crystal, space group, method, compression modulus [GPa]
Zn4TaPN6, "Cm, No. 8", MACE-MPA-0 (machine-learned potential), 144